## K3CePm2Se6 (space group C2/m, No. 12)
r2SCAN+rVV10 results
energy of formation: -2.0 eV per atom